TaRuSi (Pnma), neutral Ru-on-Ta antisite, 24-atom cell; r2SCAN; mean outward displacement of first-shell atoms from the defect site: -0.028 angstrom; maximum atomic displacement in the host lattice: 0.133 angstrom
Ba4GeBr4 (C2/m), neutral Ba vacancy (next to 4 Br and 2 Ge), 27-atom cell; r2SCAN; mean outward displacement of first-shell atoms from the defect site: 0.210 angstrom; maximum atomic displacement in the host lattice: 0.488 angstrom
TiCu2Al (P4mm), neutral Al vacancy (site 2 of 3), 48-atom cell; r2SCAN; mean outward displacement of first-shell atoms from the defect site: -0.076 angstrom; maximum atomic displacement in the host lattice: 0.169 angstrom
Mg3Cd3S2Te4 (P1), neutral Mg vacancy (site 3 of 3), 36-atom cell; r2SCAN; mean outward displacement of first-shell atoms from the defect site: -0.018 angstrom; maximum atomic displacement in the host lattice: 0.300 angstrom
Nb4Pt5Ge5 (P1), neutral vacancy on the Ge sublattice (4-fold site), 28-site supercell; r2SCAN; mean outward displacement of first-shell atoms from the defect site: -0.015 angstrom; maximum atomic displacement in the host lattice: 0.089 angstrom
AgSbS2 (P-1), neutral Ag antisite on the S site (next to 2 Ag and 1 Sb), 32-site supercell; PBEsol; mean outward displacement of first-shell atoms from the defect site: -0.029 angstrom; maximum atomic displacement in the host lattice: 0.762 angstrom
ordered PtSe1.5Te0.5, neutral vacancy on the Pt sublattice (next to 5 Se and 1 Te) in a sheet, 24-site supercell; r²SCAN+D3(BJ) (remark: doubtful: the cell, or its vacuum, may be too small for this result); mean outward displacement of first-shell atoms from the defect site: 0.136 angstrom; maximum atomic displacement in the host lattice: 0.717 angstrom
La2PtPd5 (Pbam), neutral La antisite on the Pd site (site 3 of 3), 32-site supercell; r2SCAN; mean outward displacement of first-shell atoms from the defect site: 0.128 angstrom; maximum atomic displacement in the host lattice: 0.649 angstrom
GaAl2P3 (P63mc), neutral vacancy on the Ga sublattice, 36-site supercell; r2SCAN; mean outward displacement of first-shell atoms from the defect site: -0.049 angstrom; maximum atomic displacement in the host lattice: 0.089 angstrom
Rh3Cu3S8 (R-3m), neutral vacancy on the S sublattice (next to 2 Cu and 2 Rh), 28-site supercell; r2SCAN; mean outward displacement of first-shell atoms from the defect site: 0.198 angstrom; maximum atomic displacement in the host lattice: 0.549 angstrom
Ba6Ag5Ga (C2/m), neutral vacancy on the Ag sublattice (site 1 of 3), 24-site supercell; r2SCAN; mean outward displacement of first-shell atoms from the defect site: 0.037 angstrom; maximum atomic displacement in the host lattice: 0.057 angstrom
LaAg4Sn (F-43m), neutral Sn-on-Ag antisite, 24-atom cell; r2SCAN; mean outward displacement of first-shell atoms from the defect site: 0.053 angstrom; maximum atomic displacement in the host lattice: 0.234 angstrom
Nb3Mo (P4/mmm), neutral vacancy on the Mo sublattice, 32-site supercell; r2SCAN; mean outward displacement of first-shell atoms from the defect site: -0.055 angstrom; maximum atomic displacement in the host lattice: 0.056 angstrom
Zr3Pd2Zn7 (C2/m), neutral Zr vacancy (15-fold site), 36-atom cell; r2SCAN; mean outward displacement of first-shell atoms from the defect site: 0.006 angstrom; maximum atomic displacement in the host lattice: 0.300 angstrom
Mg3Sc2Au2Zn (P-4m2), neutral Au-on-Sc antisite, 32-atom cell; r2SCAN; mean outward displacement of first-shell atoms from the defect site: -0.010 angstrom; maximum atomic displacement in the host lattice: 0.630 angstrom
AgCu8In3 (Cm), neutral vacancy on the In sublattice (next to 1 Ag, 12 Cu and 3 In), 36-site supercell; r2SCAN; mean outward displacement of first-shell atoms from the defect site: -0.053 angstrom; maximum atomic displacement in the host lattice: 0.368 angstrom
ScBiRu2O6 (R3), neutral vacancy on the O sublattice (3-fold site), 30-site supercell; r2SCAN; mean outward displacement of first-shell atoms from the defect site: -0.268 angstrom; maximum atomic displacement in the host lattice: 1.159 angstrom
Ga2AlBAs4 (R3m), neutral vacancy on the B sublattice, 72-site supercell; r2SCAN; mean outward displacement of first-shell atoms from the defect site: 0.066 angstrom; maximum atomic displacement in the host lattice: 0.580 angstrom
BaPdP (P-6m2), neutral Pd antisite on the P site, 24-site supercell; r2SCAN; mean outward displacement of first-shell atoms from the defect site: 0.223 angstrom; maximum atomic displacement in the host lattice: 0.223 angstrom
Ga5N2P2Sb (Cm), neutral Ga-on-N antisite (1-fold site), 30-atom cell; PBEsol; mean outward displacement of first-shell atoms from the defect site: 0.118 angstrom; maximum atomic displacement in the host lattice: 1.567 angstrom
ordered Zr0.5Ti0.5AsTe (Imm2), neutral As antisite on the Ti site, 30-site supercell; r2SCAN; mean outward displacement of first-shell atoms from the defect site: 0.090 angstrom; maximum atomic displacement in the host lattice: 0.141 angstrom
Sr2ScTiO6 (C2/m), neutral Sc antisite on the Sr site, 30-site supercell; r2SCAN; mean outward displacement of first-shell atoms from the defect site: -0.076 angstrom; maximum atomic displacement in the host lattice: 0.669 angstrom
GaAlBAs3 (Imm2), neutral As vacancy (next to 2 Al and 2 Ga), 54-atom cell; r2SCAN; mean outward displacement of first-shell atoms from the defect site: -0.360 angstrom; maximum atomic displacement in the host lattice: 0.516 angstrom
ordered In0.25Ga0.75P0.25As0.75 (R3m), neutral P antisite on the Ga site (site 2 of 3), 32-site supercell; r2SCAN; mean outward displacement of first-shell atoms from the defect site: -0.007 angstrom; maximum atomic displacement in the host lattice: 0.117 angstrom
Ti4CrCN4 (C2/m), neutral vacancy on the Ti sublattice (next to 1 C and 5 N), 30-site supercell; r2SCAN (remark: not the ground state); mean outward displacement of first-shell atoms from the defect site: 0.090 angstrom; maximum atomic displacement in the host lattice: 0.120 angstrom
HfNbMo2N4 (P3m1), neutral vacancy on the Nb sublattice, 32-site supercell; r2SCAN; mean outward displacement of first-shell atoms from the defect site: 0.061 angstrom; maximum atomic displacement in the host lattice: 0.101 angstrom
Sc8ZrN6 (R-3), neutral Zr antisite on the Sc site (3-fold site), 30-site supercell; r2SCAN; mean outward displacement of first-shell atoms from the defect site: 0.018 angstrom; maximum atomic displacement in the host lattice: 0.032 angstrom
TaNb2Mo3 (Pmma), neutral Nb antisite on the Ta site, 24-site supercell; r2SCAN; mean outward displacement of first-shell atoms from the defect site: -0.003 angstrom; maximum atomic displacement in the host lattice: 0.010 angstrom
Ti3Mo2Pt (P4/mmm), neutral vacancy on the Ti sublattice (next to 4 Mo, 4 Pt and 6 Ti), 24-site supercell; r2SCAN; mean outward displacement of first-shell atoms from the defect site: -0.033 angstrom; maximum atomic displacement in the host lattice: 0.106 angstrom
Cu2O3 (Cmmm), neutral vacancy on the Cu sublattice (site 2 of 3), 30-site supercell; r2SCAN; mean outward displacement of first-shell atoms from the defect site: -0.031 angstrom; maximum atomic displacement in the host lattice: 0.193 angstrom
Co3Ag2Cu3 (Cm), neutral vacancy on the Cu sublattice (next to 3 Ag, 5 Co and 4 Cu), 24-site supercell; r2SCAN; mean outward displacement of first-shell atoms from the defect site: -0.032 angstrom; maximum atomic displacement in the host lattice: 0.095 angstrom
Ti3Mo2Ni (P4/mmm), neutral vacancy on the Ti sublattice (8-fold site), 24-site supercell; r2SCAN; mean outward displacement of first-shell atoms from the defect site: -0.066 angstrom; maximum atomic displacement in the host lattice: 0.067 angstrom